First-principles data

gas-phase reaction SnH2(PH3) → SnH2 + PH3
functional: PBE0-D3(BJ)
d(Sn-P) to the leaving ligand in the reactant: 2.672 Å
overall Wiberg-Mayer bond order between the leaving ligand and the rest of the complex: 0.66
relaxed force constant of the dissociating bond: 65 N/m
Q_Bader(L), L = leaving ligand, reactant geometry: 0.11 e
non-ZPE-corrected dissociation energy to fragments in their unrelaxed geometries: 87 kJ mol⁻¹

amorphous multicomponent oxide with In, Ga and Zn cations in a mole ratio of 1:3:6, O atom (bonded to 1 In, 1 Ga and 2 Zn; 3.75 Å from the defect) at interstitial H (charge -1; as a hydroxyl; nearest metals Ga at 2.4 Å, Zn at 2.5 Å, Zn at 2.6 Å, Zn at 2.7 Å and Ga at 2.9 Å)
functional: r2SCAN meta-GGA
remark: such values missed their lab check; a learned potential made the glass; metals trap two of the electrons, and in HSE06 such forms are almost never as stable as charge +1; includes a lasting rearrangement of the glass
C_Q (e²qQ/h) of ¹⁷O: 2.16 MHz
EFG tensor asymmetry: 0.71

the reaction Ti(N(CH3)2)* + H* → Ti* + HN(CH3)2* on Si-terminated C54-TiSi2(111)
functional: harmonic transition-state theory on rev-vdW-DF2
remark: this method missed its lab check on barriers; only an estimate, as no saddle converged
log10 of the forward reaction rate per site in s⁻¹ at unit coverages and 200 °C: -1.6
log10 of the forward reaction rate per site in s⁻¹ at unit coverages and 300 °C: 1.0
log10 of the forward reaction rate per site in s⁻¹ at unit coverages and 400 °C: 2.8
log₁₀(k_−1/s⁻¹), reverse step, per site with θ = 1 for each reacting adsorbate, T = 300 °C: 9.2

sigma-5 (310)[001] symmetric tilt grain boundary in fcc Rh with P impurity, solute on the Rh site 1.8 Å away from the interface plane, boundary area of 0.91 nm² per solute atom
functional: r2SCAN meta-GGA
remark: this method missed its lab check
E_seg relative to a substitutional site in bulk Rh (negative if bound): -1.29 eV

180°-twisted WS2-on-MoS2 bilayer with eclipsed cations and staggered anions (AbA CbC), stacking listed bottom to top, anions in uppercase, strained to a common in-plane lattice constant, symmetric dual-gate doping, electronic temperature 300 K, fixed atomic positions
functional: rev-vdW-DF2 with spin-orbit coupling
remark: not checked against measurements
electronic free energy relative to AbA BaB stacking with 3×10¹³ electrons per cm²: 18.71 meV per unit cell

tetragonal (P42/nmc) phase of HfO2 doped with Mg on 3.12% of cation sites, with 1.56% of the O sites vacant for charge compensation, Hf31MgO63 SQS supercell, one configuration, matched to the polar phase's (111) plane at -2% biaxial strain, own lowest-energy orientation
functional: r2SCAN meta-GGA
remark: not checked against measurements; the tetragonal cell is distorted, and is tetragonal only on average
average high-frequency dielectric constant ε∞: 4.64

diamond cubic Si (space group Fd-3m, no. 227), N at an interstitial site (N_i), charge -1, atom: Si with 1 N at 1.64 Å and 3 Si at 2.31 to 2.34 Å, 1.6 Å from the defect
functional: r2SCAN ΔSCF
remark: such values missed their lab check; one k-point can split like atoms by about 0.3 eV; the frozen core may make Si's shifts 10 to 20% too large
Si 2p core-level binding energy shift from the defect-free crystal: -0.66 eV
initial-state Si 2p binding-energy shift with respect to the pristine crystal: -0.88 eV
final-state relaxation contribution to the Si 2p BE shift from the perfect-lattice value: 0.22 eV

Si–C bond cleavage in the SiC or SiCO cluster model SiF3-CH2SiH3 by F⁻ in aqueous solution, with 3 extra explicit water molecules and 1 M etchant, via an associative route other than the lowest route identified
functional: DLPNO-CCSD(T)/CBS//B3LYP-D4 plus ωB97M-V/SMD solvation
remark: this method missed its lab check; rough, as a constrained structure stands in for a saddle
maximum Gibbs energy rise from the reactants or any minimum to a later transition state at 25 °C: 135.0 kJ mol⁻¹

[Hg(C2H3O2)(H2O)3]⁺(aq), roughly trigonal bipyramidal, singlet, ligand bound by 2 carboxyl O; ligand, in any protonation state: acetate
functional: B3LYP-D4/C-PCM with no outer waters
bond length r(O-H) at the H bearing the most positive charge: 0.973 Å
E_ZPE: 321.1 kJ mol⁻¹
number of atoms coordinated to Hg: 5

an O vacancy with added H near the interface of amorphous Al2O3 on amorphous InGaZnO4, 0.6 Å into the amorphous Al2O3 from interface 1
functional: HSE06 hybrid DFT
remark: one site in one model; a lower structure may be missing; the passivant doesn't stay bonded at the defect; its depth differs with its charge; not checked against measurements
E_bind (> 0 if bound) relative to interstitial H 5.2 Å into amorphous Al2O3, EF at VBM (a-InGaZnO4): 0.17 eV
Eb (positive if bound) vs. interstitial H 5.2 Å into amorphous Al2O3, EF at mid-gap of amorphous InGaZnO4: 0.17 eV
E_bind (> 0 if bound) relative to interstitial H 5.2 Å into amorphous Al2O3, EF at CBM (a-InGaZnO4): 0.17 eV

AlMe3 adsorbed on β-Si3N4(0001) with 6.0 Cl and 6.0 NH per nm², coverage 0.67 per nm², intact
functional: r2SCAN+rVV10
remark: at best metastable, as a reacted form is lower in r2SCAN+rVV10
shortest bond length between an Al atom of the adsorbate and an Cl atom of the surface: 2.89 Å

gas-phase dissociative electron attachment e⁻ + ZrCp(OH)3 → Zr(OH)3 + Cp⁻
functional: PBE0-D3(BJ)//ωB97X-D3(BJ)
remark: not checked against measurements
0 K thermochemical threshold energy: 2.12 eV

Hf(NH2)I2* → Hf(HI)(NH)I* on Hf/N-terminated HfN(100)
functional: harmonic transition-state theory on RPBE//rev-vdW-DF2
remark: the program warned about an electronic state
log10 kf(200 °C) in s⁻¹: -6.2
log10 kf(300 °C) in s⁻¹: -2.7
log10 kf(400 °C) in s⁻¹: -0.2
log₁₀ of the backward rate constant kb (s⁻¹) at 300 °C: 11.7

one Mg atom on unsupported monolayer h-BN with one missing B atom, at its final position after adsorption
functional: r2SCAN+rVV10
remark: this method missed its lab check
perpendicular distance from the mid-plane of the sheet: 1.29 Å

alpha-Al2O3 (space group R-3c, no. 167), Hf substituting for Al (Hf_Al), μi = μi(pure element) for every species
functional: r2SCAN with HSE06 band edges
remark: not checked against measurements
defect formation energy at mid-gap: 0.71 eV
thermodynamically stable charge state at EF = E_VBM + Eg/2: 1 e

wurtzite GaN alloyed with Sc at 33.3% of the cation sites, (0001) film, equibiaxial strain -1%, one SQS realization, cell contents Ga32Sc16N48
functional: r2SCAN+rVV10
volumetric mass density: 5.173 g/cm3
effective polar phonon frequency normal to the c axis: 550 1/cm
c-axis effective polar phonon wavenumber: 487 1/cm

gaseous Ni(NH2)2⁺, doublet, cation of: diamidonickel
functional: r2SCAN-D4//ωB97X-D3(BJ)
remark: a ground state's spin is unsure
electronic energy of the S = 3/2 state relative to the S = 1/2 state: 0.11 eV

a free-standing (111) film of 5 cation layers cut from monoclinic (P21/c) ZrO2, at -3% biaxial strain, bare
functional: PBEsol on r2SCAN+rVV10 geometries
remark: not checked against measurements
E_surf (mean of both faces, relative to the equally strained crystal): 1.18 J/m2
E − E_bulk(monoclinic P21/c, unstrained): 399.9 meV per cation
excess energy of the equally strained parent bulk over the zero-strain bulk monoclinic polymorph (P21/c): 57.7 meV per cation
absolute value of the vacuum-level discontinuity across the film: 0.00 eV

clean platinum (111) surface, HfCl4 adsorbed, cell footprint 1.07 nm²
functional: transition-state theory on optB88-vdW//r2SCAN+rVV10
remark: not checked against measurements; its electronic state is in doubt
activation energy for molecular desorption from the Arrhenius equation at 250 °C: 1.41 eV
log10[k_des,mol (s⁻¹)] at 150 °C: 0.3
log10[k_des,mol (s⁻¹)] at 250 °C: 3.5
log10[k_des,mol (s⁻¹)] at 350 °C: 5.7
log10[k_des,mol (s⁻¹)] at 450 °C: 7.2

Fe (space group Im-3m, no. 229), one hydrogen atom captured by a single vacancy, ferromagnetic, equilibrium vacancy concentration, p(H2) = 1 bar, assuming no compound formation
functional: RPBE
remark: not checked against measurements
log₁₀ solubility of H (H/host atomic ratio) at 100 °C: -26.0
log₁₀ solubility of H (H/host atomic ratio) at 400 °C: -15.4
log₁₀ solubility of H (H/host atomic ratio) at 800 °C: -10.5

gaseous Zn(Me-amd)⁻, singlet, rearranged, anion of: (N,N'-dimethylacetamidinato)zinc
functional: ωB97X-D3(BJ)
ZPE: 3.536 eV

single sodium atom on free-standing graphene with a divacancy whose 4 rim carbons each carry one H
functional: r2SCAN+rVV10
remark: this method missed its lab check
maximum binding energy over all sites, relative to the free atom (positive = bound): 1.03 eV
energy of the transition state for crossing the sheet, with the free atom as zero: 1.01 eV
energy relative to bulk Na at its deepest site: 0.10 eV
energy relative to bulk Na at the transition state for passing through: 2.14 eV
relative energy of the deepest site (zero: adatom on pristine sheet): -0.10 eV
ΔETS for passing through the sheet (ref. adatom on pristine sheet): 1.93 eV

reaction AlH(CH3)2I* + Cu* → Al(CH3)2I* + CuH* on Al-terminated θ-CuAl2(001)
functional: r2SCAN+rVV10//rev-vdW-DF2
remark: the same calculation in rev-vdW-DF2 missed its lab check; the surface itself rearranges; only an estimate, as no saddle converged
barrier height from the separately adsorbed reactants: 0.67 eV

clean molybdenum (110) surface, HfCl4 adsorbed on a full inhibitor layer of acetic acid (bound by AcOH → C2H3O* + O* + ½ H2; 3.9 per nm²), less one molecule per cell,, cell footprint 1.54 nm²
functional: r2SCAN+rVV10
remark: not checked against measurements
adsorption energy of the intact molecule, negative when bound: -2.63 eV